Simulation summary

NTa in P-62m, vacancy-mediated Ti diffusion, on the Ta sublattice, in a pair with one Ta vacancy / optB86b-vdW on r2SCAN geometries (remark: not checked against measurements; activation energies built on it missed their lab check) / migration energy in the (001) plane: 3.80 eV / upper bound on the 3D migration barrier: 4.02 eV / highest saddle-point energy for solute jumps, relative to the most stable solute–vacancy pair: 2.80 eV
sixfold-coordinated site on ScF3(100), top Sc atom (originally bonded to 6 F) carrying 3 HCOO (the surface has 3 F fewer), surface unit cell of 1.62 nm² / r2SCAN+rVV10 (remark: a state may be metastable) / atomic charge of Sc from Bader analysis: 2.25 e / overall QTAIM (Bader) charge of the ligands: -2.15 e / outward movement of the Sc atom: -0.17 Å / shortest surface bond of the Sc atom: 2.00 Å / Nb(Sc–surface), remaining: 3
HI* → H* + I* on Si-terminated NbSi2(10-12) with 7.8 F/nm² precoverage, 1.53 nm² surface supercell / harmonic transition-state theory on optB88-vdW//rev-vdW-DF2 (remark: the same calculation in rev-vdW-DF2 missed its lab check on clean surfaces' barriers; the surface itself rearranges; the layer rearranges into a lower form than its reference; the layer has a lower arrangement that the search missed; the barrier may be too high, as the path starts above the reactants' lowest state; counts from the reactant's rearranged layer; the top may be too high, as its layer is in a higher form than the reactant's) / log10 kf(200 °C) in s⁻¹: 4.5 / log10 kf(300 °C) in s⁻¹: 6.0 / log10 kf(400 °C) in s⁻¹: 7.0
the reaction Mo(C6H6)(CO)3* → Mo(cyclo[CCHCHCHCHCH])(CO)3* + H* on Mo(110) precovered with 9.1 NH per nm², 1.75 nm² cell / rev-vdW-DF2 (remark: this method missed its lab check on clean surfaces' barriers; the barrier may be too high, as the path starts above the reactants' lowest state; counts from the reactant's rearranged layer; the top may be too high, as its layer is in a higher form than the reactant's) / TS energy vs. gas-phase reactant: -2.27 eV
β-Si3N4(0001) with 6.0 NH2/nm² and 6.0 NH/nm², those unreacted N-H bonds that were held in place (23 per cell) around the step N-H* + SiCl4 → N-SiCl3* + HCl, 1.5 nm² supercell / finite-field PBEsol (remark: not checked against measurements; each bond is taken as a local mode) / total integrated IR intensity of their stretching bands before the step (out-of-plane polarization): 214 km/mol
hydroxylated (-111) surface of monoclinic HfO2 with 2.3 terminal and 2.3 bridging OH groups per nm², Cl atom (bonded to P) of intact adsorbed PCl3, coverage 0.76 × 10¹⁴ cm⁻² / r2SCAN+rVV10 (remark: at best metastable, as a reacted form is lower) / Cl–P bond length: 2.07 Å / height h above the top non-H atom of the adsorbate-free slab: 3.4 Å
reaction H2* → 2 H* on Al-terminated Al3Ta(110) precovered with 3.6 N(CH3)2 per nm², 1.4 nm² surface supercell / harmonic transition-state theory on r2SCAN+rVV10//rev-vdW-DF2 (remark: the same calculation in rev-vdW-DF2 missed its lab check on clean surfaces' barriers; the saddle is mainly another motion than the bond's breaking) / log10 kf(200 °C) in s⁻¹: 1.3 / log10 kf(300 °C) in s⁻¹: 2.9 / log10 kf(400 °C) in s⁻¹: 4.0 / log₁₀(k_−1/s⁻¹), reverse step, per site with θ = 1 for each reacting adsorbate, T = 300 °C: -0.8 / log10 γ (reaction probability per gas-phase collision with the surface, no blocking by the layer, 300 °C): -9.1
Cd-doped BAs (F-43m, 3.12% of B sites substituted, 1.1×10²¹ cm⁻³), periodic dopants in the neutral charge state, lattice vectors of the r2SCAN-relaxed undoped host, spin-orbit effects omitted / r2SCAN meta-GGA (remark: the same calculation in HSE06 missed its lab check) / theoretical bandgap shift of the undoped host with the same number of holes and a uniform compensating background: 0.019 eV / optical effective mass of the undoped host with the same number of holes in a jellium background: 0.348 m_e / unscreened plasma energy of the undoped host at the same hole concentration with a jellium background: 2.13 eV
HfO4Si in I41/amd, defect pair of P on the Si site and B on the Si site, charge -1, spin 1/2, about C1 symmetry, nucleus: B with 4 O at 1.50 to 1.51 Å, part of the defect, 3.79 Å from the atom with the most spin / HSE06 hybrid DFT (remark: this charge is never the stable one; in a test radical the isotropic part was over 25% off the all-electron value) / A(¹¹B) principal value (smallest in magnitude): -0.32 MHz / intermediate-magnitude principal value of the ¹¹B hyperfine tensor: -0.39 MHz / principal ¹¹B hyperfine coupling constant with the largest absolute value: 0.54 MHz / core spin-polarisation contribution to the ¹¹B Fermi contact term: 0.00 MHz
amorphous In-Zn-O with In:Zn = 5:1, Zn atom (bonded to 4 O; 3.06 Å from the defect) at an O vacancy holding one H (charge +1; as H on metal; the missing O was bonded to 3 In; nearest metals In at 2.1 Å, In at 2.3 Å, In at 2.4 Å, Zn at 3.1 Å and In at 3.8 Å) / HSE06 on r2SCAN geometries (remark: such values missed their lab check; a learned potential made the glass) / ⁶⁷Zn NQCC (C_Q): -21.5 MHz
Co cluster (n = 6) deposited on α-cristobalite SiO2(101) with 4.9 Q³ (single) silanols per nm², lowest total energy among the structures sampled, no cluster-surface reaction / rev-vdW-DF2 (remark: the same calculation in r2SCAN+rVV10 missed its lab check; may include a change of the surface itself; a much lower form may have been missed; rests on an intact structure that is metastable against reacting with the surface; a cluster changed between flat and heaped in this method; the flat form may be barely stable, or a saddle; the flat form isn't level) / island binding energy per atom with respect to well-separated adatoms (> 0 if bound): 2.35 eV / energy to remove one atom from the cluster as an isolated adatom: 3.88 eV / energy per atom above the bulk-metal reference: 2.17 eV / average binding energy per atom of the supported cluster, free-atom reference (positive = bound): 3.00 eV / energy to split into supported clusters of 4 and 2 atoms: 4.01 eV / energy to split into supported clusters of 3 and 3 atoms: 4.59 eV
OZn, defect pair of a vacancy on the Zn sublattice and In on the Zn site, minimum-energy configuration at every charge state / HSEsol (remark: not checked against measurements) / lowest principal value of the force dipole tensor at defect charge q = +1, Fermi level at the top of the valence band (positive when it dilates the crystal): 5.7 eV / intermediate principal component of the defect elastic dipole in charge state +1, Fermi energy at the valence-band maximum, positive for a defect that expands the host: 11.3 eV / largest eigenvalue of the defect force-dipole tensor at charge +1, with the Fermi level at the valence band edge (positive when the defect expands the lattice): 11.5 eV
Si in Fd-3m, Tl substituting for Si at an undissociated screw dislocation, Burgers vector 1/2⟨110⟩, line along ⟨110⟩, core structure: glide set, reconstructed with a double period, one defect per 15.4 Å of line / r2SCAN meta-GGA / d_min(Tl–X) in bulk, X = any neighboring atom, charge state -1: 2.53 Å / q_Löwdin(Tl), bulk, defect charge -1: -0.22 e
HfZrO4 in Pc, F on O's site next to Y on Hf's site, polar orthorhombic phase, Hf and Zr in alternate (001) planes, charge -1, spin 1/2, on the O site with 1 Hf and 2 Zr at a mean 2.11 Å, about C1 symmetry, nucleus: Zr with 7 O at 2.07 to 2.21 Å, 3.31 Å from the atom with the most spin / HSE06 hybrid DFT (remark: hardly checked against measurements for such a metal; this charge is never the stable one; the orbital term is left out, and may be large; the isotropic part lacks core polarization) / axial hyperfine parameter b of ⁹¹Zr (defined by A∥ = a + 2b): -3.33 MHz
AlH(CH3)2I adsorbed on θ-CuAl2(101) (Al/Cu-terminated) / RPBE//rev-vdW-DF2 (remark: the same calculation in rev-vdW-DF2 missed its lab check; a bond is so stretched that an adsorbate may be little more than its pieces; some starts fell apart, so it may be short-lived) / formation energy referenced to solid Al and gas-phase CH4, HI and H2: -0.23 eV
orthorhombic (Pca2_1) ZrO2(111) ferroelectric capacitor with Ru(0001) electrodes at zero bias, 6 cation planes thick, hcp Ru strained to fit the film, abrupt single-domain model, polarization counted from cubic fluorite, with 1/2 F added for each outermost cation at its top interface, polarized toward the top interface, planes counted from the interface that the polarization points away from / r2SCAN+rVV10 (remark: not checked against measurements; the film became distorted at an interface) / electronic density of states D(EF) in cation layer 1: 0.085 per eV per cation / electronic density of states D(EF) in cation layer 2: 0.0045 per eV per cation / electronic density of states D(EF) in cation layer 3: 0.00023 per eV per cation / electronic density of states D(EF) in cation layer 4: 0.00015 per eV per cation / electronic density of states D(EF) in cation layer 5: 0.0026 per eV per cation / electronic density of states D(EF) in cation layer 6: 0.064 per eV per cation